{"formula": "SrFe(SeO4)2", "sg": "P-1, #2", "xc": "r2SCAN+U shifted to the HSE06 gap", "long-wavelength index of refraction": 1.84, "electronic dielectric constant": 3.37, "refractive index at a wavelength of 589 nm": 1.87, "optical anisotropy Δn in the long-wavelength limit": 0.055, "birefringence Δn at 589 nm": 0.061, "reciprocal dispersive power": 37}
{"formula": "Sr2YbAsCl3", "sg": "P4/mmm, #123", "xc": "r2SCAN+rVV10 shifted to the HSE06 gap", "long-wavelength index of refraction": 2.08, "electronic dielectric constant": 4.33, "refractive index at a wavelength of 589 nm": 2.74, "optical anisotropy Δn in the long-wavelength limit": 0.170, "birefringence Δn at 589 nm": 0.701, "E_onset (direct absorption, α = 1/μm) [eV]": 2.06}
{"formula": "lead scandium antimonate", "sg": "C2/c, #15", "xc": "r2SCAN shifted to the HSE06 gap", "long-wavelength index of refraction": 2.28, "electronic dielectric constant": 5.21, "refractive index at a wavelength of 589 nm": 2.36, "optical anisotropy Δn in the long-wavelength limit": 0.009, "birefringence Δn at 589 nm": 0.010, "reciprocal dispersive power": 23}
{"formula": "Ca2MgIrO6", "sg": "C2/m, #12", "xc": "r2SCAN shifted to the HSE06 gap", "long-wavelength index of refraction": 2.49, "electronic dielectric constant": 6.19, "refractive index at a wavelength of 589 nm": 3.29, "optical anisotropy Δn in the long-wavelength limit": 0.108, "birefringence Δn at 589 nm": 0.560, "E_onset (direct absorption, α = 1/μm) [eV]": 2.00}
{"formula": "Ba3Po2Se", "sg": "P-3m1", "xc": "r2SCAN shifted to the HSE06 gap with spin–orbit coupling", "long-wavelength index of refraction": 2.44, "electronic dielectric constant": 5.96, "refractive index at a wavelength of 589 nm": 2.88, "optical anisotropy Δn in the long-wavelength limit": 0.012, "birefringence Δn at 589 nm": 0.012, "E_onset (direct absorption, α = 1/μm) [eV]": 1.97}
{"formula": "Rb2PaU2Se6", "sg": "C2/m, #12", "xc": "r2SCAN+rVV10 shifted to the HSE06 gap", "long-wavelength index of refraction": 2.82, "electronic dielectric constant": 7.95, "refractive index at a wavelength of 589 nm": 2.03, "optical anisotropy Δn in the long-wavelength limit": 0.918, "birefringence Δn at 589 nm": 0.393, "E_onset (direct absorption, α = 1/μm) [eV]": 0.99}
{"formula": "RbK3(TeO3)2", "sg": "P-3", "xc": "r2SCAN shifted to the HSE06 gap", "long-wavelength index of refraction": 1.70, "electronic dielectric constant": 2.91, "refractive index at a wavelength of 589 nm": 1.74, "optical anisotropy Δn in the long-wavelength limit": 0.095, "birefringence Δn at 589 nm": 0.107, "reciprocal dispersive power": 30}
{"formula": "Na5GeP3", "sg": "P2_1/c, #14", "xc": "r2SCAN shifted to the HSE06 gap", "long-wavelength index of refraction": 2.62, "electronic dielectric constant": 6.89, "refractive index at a wavelength of 589 nm": 3.12, "optical anisotropy Δn in the long-wavelength limit": 0.069, "birefringence Δn at 589 nm": 0.172, "E_onset (direct absorption, α = 1/μm) [eV]": 1.96}
{"formula": "Cs4Cd2PbSn", "sg": "Amm2", "xc": "r2SCAN shifted to the HSE06 gap", "long-wavelength index of refraction": 3.23, "electronic dielectric constant": 10.4, "refractive index at a wavelength of 589 nm": 3.88, "optical anisotropy Δn in the long-wavelength limit": 0.664, "birefringence Δn at 589 nm": 2.041, "E_onset (direct absorption, α = 1/μm) [eV]": 0.99}
{"formula": "TlBa3RhO6", "sg": "R-3c, #167", "xc": "r2SCAN shifted to the HSE06 gap", "long-wavelength index of refraction": 2.30, "electronic dielectric constant": 5.29, "refractive index at a wavelength of 589 nm": 2.48, "optical anisotropy Δn in the long-wavelength limit": 0.388, "birefringence Δn at 589 nm": 0.616, "E_onset (direct absorption, α = 1/μm) [eV]": 2.69}
{"formula": "CdZnS2", "sg": "Pmc21", "xc": "r2SCAN shifted to the HSE06 gap", "long-wavelength index of refraction": 2.28, "electronic dielectric constant": 5.22, "refractive index at a wavelength of 589 nm": 2.41, "optical anisotropy Δn in the long-wavelength limit": 0.027, "birefringence Δn at 589 nm": 0.028, "E_onset (direct absorption, α = 1/μm) [eV]": 2.70}
{"formula": "Be3(AsO4)2·2H2O", "sg": "C2/c, #15", "xc": "r2SCAN shifted to the HSE06 gap", "long-wavelength index of refraction": 1.61, "electronic dielectric constant": 2.59, "refractive index at a wavelength of 589 nm": 1.62, "optical anisotropy Δn in the long-wavelength limit": 0.018, "birefringence Δn at 589 nm": 0.018, "reciprocal dispersive power": 68}
{"formula": "Tl3OsCl7", "sg": "Cm, #8", "xc": "r2SCAN+rVV10 shifted to the HSE06 gap", "long-wavelength index of refraction": 2.20, "electronic dielectric constant": 4.83, "refractive index at a wavelength of 589 nm": 2.37, "optical anisotropy Δn in the long-wavelength limit": 0.136, "birefringence Δn at 589 nm": 0.526, "E_onset (direct absorption, α = 1/μm) [eV]": 1.38}
{"formula": "LiPb2B5O10", "sg": "P2_1/m, #11", "xc": "r2SCAN shifted to the HSE06 gap", "long-wavelength index of refraction": 1.83, "electronic dielectric constant": 3.34, "refractive index at a wavelength of 589 nm": 1.86, "optical anisotropy Δn in the long-wavelength limit": 0.025, "birefringence Δn at 589 nm": 0.027, "reciprocal dispersive power": 37}
{"formula": "Ra3Ir2H12", "sg": "P-3m1, #164", "xc": "r2SCAN shifted to the HSE06 gap with spin–orbit coupling", "long-wavelength index of refraction": 1.98, "electronic dielectric constant": 3.92, "refractive index at a wavelength of 589 nm": 2.03, "optical anisotropy Δn in the long-wavelength limit": 0.014, "birefringence Δn at 589 nm": 0.014, "reciprocal dispersive power": 27}
{"formula": "vanadium(III) oxyfluoride", "sg": "P2/m, #10", "xc": "r2SCAN+U shifted to the HSE06 gap", "long-wavelength index of refraction": 2.26, "electronic dielectric constant": 5.09, "refractive index at a wavelength of 589 nm": 2.82, "optical anisotropy Δn in the long-wavelength limit": 0.545, "birefringence Δn at 589 nm": 1.343, "E_onset (direct absorption, α = 1/μm) [eV]": 2.22}
{"formula": "CuSiO3", "sg": "Pmma", "xc": "r2SCAN+rVV10 shifted to the HSE06 gap", "long-wavelength index of refraction": 1.72, "electronic dielectric constant": 2.96, "refractive index at a wavelength of 589 nm": 1.74, "optical anisotropy Δn in the long-wavelength limit": 0.101, "birefringence Δn at 589 nm": 0.112, "reciprocal dispersive power": 46}
{"formula": "C10H8Cl2Fe", "sg": "C2/c, #15", "xc": "r2SCAN+rVV10 shifted to the HSE06 gap", "long-wavelength index of refraction": 1.80, "electronic dielectric constant": 3.26, "refractive index at a wavelength of 589 nm": 1.83, "optical anisotropy Δn in the long-wavelength limit": 0.134, "birefringence Δn at 589 nm": 0.159, "reciprocal dispersive power": 40}
{"formula": "Li2CaTa2O7", "sg": "I4/mmm, #139", "xc": "r2SCAN shifted to the HSE06 gap", "long-wavelength index of refraction": 1.99, "electronic dielectric constant": 3.97, "refractive index at a wavelength of 589 nm": 2.04, "optical anisotropy Δn in the long-wavelength limit": 0.032, "birefringence Δn at 589 nm": 0.030, "reciprocal dispersive power": 32}
{"formula": "thallium(I) difluorophosphate", "sg": "Cmcm, #63", "xc": "r2SCAN+rVV10 shifted to the HSE06 gap", "long-wavelength index of refraction": 1.68, "electronic dielectric constant": 2.84, "refractive index at a wavelength of 589 nm": 1.71, "optical anisotropy Δn in the long-wavelength limit": 0.080, "birefringence Δn at 589 nm": 0.086, "reciprocal dispersive power": 40}
{"formula": "KZnCrTe3", "sg": "P2_1/m, #11", "xc": "r2SCAN+rVV10 shifted to the HSE06 gap", "long-wavelength index of refraction": 2.95, "electronic dielectric constant": 8.72, "refractive index at a wavelength of 589 nm": 3.00, "optical anisotropy Δn in the long-wavelength limit": 0.412, "birefringence Δn at 589 nm": 0.538, "E_onset (direct absorption, α = 1/μm) [eV]": 1.10}
{"formula": "BaPdO2", "sg": "Cmcm, #63", "xc": "r2SCAN shifted to the HSE06 gap", "long-wavelength index of refraction": 2.06, "electronic dielectric constant": 4.24, "refractive index at a wavelength of 589 nm": 2.13, "optical anisotropy Δn in the long-wavelength limit": 0.208, "birefringence Δn at 589 nm": 0.237, "reciprocal dispersive power": 22}
{"formula": "CsRb2Br3", "sg": "Immm, #71", "xc": "r2SCAN+rVV10 shifted to the HSE06 gap", "long-wavelength index of refraction": 1.61, "electronic dielectric constant": 2.59, "refractive index at a wavelength of 589 nm": 1.63, "optical anisotropy Δn in the long-wavelength limit": 0.001, "birefringence Δn at 589 nm": 0.002, "reciprocal dispersive power": 38}
{"formula": "K2VOF5", "sg": "Cm, #8", "xc": "r2SCAN shifted to the HSE06 gap", "long-wavelength index of refraction": 1.56, "electronic dielectric constant": 2.44, "refractive index at a wavelength of 589 nm": 1.59, "optical anisotropy Δn in the long-wavelength limit": 0.158, "birefringence Δn at 589 nm": 0.173, "reciprocal dispersive power": 33}
{"formula": "VO2", "sg": "Pnma", "measured": "VO2 (P21/c): refractive index = 2.51 (at 630 nm), electronic permittivity = 9.7", "xc": "r2SCAN+U shifted to the HSE06 gap", "long-wavelength index of refraction": 2.39, "electronic dielectric constant": 5.73, "refractive index at a wavelength of 589 nm": 2.56, "optical anisotropy Δn in the long-wavelength limit": 0.170, "birefringence Δn at 589 nm": 0.203, "E_onset (direct absorption, α = 1/μm) [eV]": 2.58}
{"formula": "GaTeSe2", "sg": "Pm, #6", "xc": "r2SCAN+rVV10 shifted to the HSE06 gap", "long-wavelength index of refraction": 3.16, "electronic dielectric constant": 9.97, "refractive index at a wavelength of 589 nm": 3.94, "optical anisotropy Δn in the long-wavelength limit": 0.257, "birefringence Δn at 589 nm": 0.538, "E_onset (direct absorption, α = 1/μm) [eV]": 1.56}
{"formula": "CdAu2O4", "sg": "I4_1/a, #88", "xc": "r2SCAN shifted to the HSE06 gap", "long-wavelength index of refraction": 2.51, "electronic dielectric constant": 6.31, "refractive index at a wavelength of 589 nm": 2.64, "optical anisotropy Δn in the long-wavelength limit": 0.183, "birefringence Δn at 589 nm": 0.207, "reciprocal dispersive power": 15}
{"formula": "Pb2SnS3", "sg": "Imm2", "xc": "r2SCAN+rVV10 shifted to the HSE06 gap", "long-wavelength index of refraction": 4.25, "electronic dielectric constant": 18.1, "refractive index at a wavelength of 589 nm": 4.57, "optical anisotropy Δn in the long-wavelength limit": 0.111, "birefringence Δn at 589 nm": 0.250, "E_onset (direct absorption, α = 1/μm) [eV]": 0.55}
{"formula": "Y3MnInS7", "sg": "P6_3, #173", "xc": "r2SCAN shifted to the HSE06 gap", "long-wavelength index of refraction": 2.49, "electronic dielectric constant": 6.21, "refractive index at a wavelength of 589 nm": 2.63, "optical anisotropy Δn in the long-wavelength limit": 0.059, "birefringence Δn at 589 nm": 0.086, "reciprocal dispersive power": 13}
{"formula": "RaSr5O6", "sg": "C2/m", "xc": "r2SCAN shifted to the HSE06 gap", "long-wavelength index of refraction": 1.86, "electronic dielectric constant": 3.44, "refractive index at a wavelength of 589 nm": 1.89, "optical anisotropy Δn in the long-wavelength limit": 0.002, "birefringence Δn at 589 nm": 0.002, "reciprocal dispersive power": 35}
{"formula": "Rb3EuF7", "sg": "Cm, #8", "xc": "r2SCAN shifted to the HSE06 gap", "long-wavelength index of refraction": 1.69, "electronic dielectric constant": 2.85, "refractive index at a wavelength of 589 nm": 1.40, "optical anisotropy Δn in the long-wavelength limit": 0.090, "birefringence Δn at 589 nm": 0.635, "E_onset (direct absorption, α = 1/μm) [eV]": 1.07}
{"formula": "La3BiO6", "sg": "R-3", "xc": "r2SCAN shifted to the HSE06 gap with spin–orbit coupling", "long-wavelength index of refraction": 2.11, "electronic dielectric constant": 4.46, "refractive index at a wavelength of 589 nm": 2.19, "optical anisotropy Δn in the long-wavelength limit": 0.027, "birefringence Δn at 589 nm": 0.035, "reciprocal dispersive power": 20}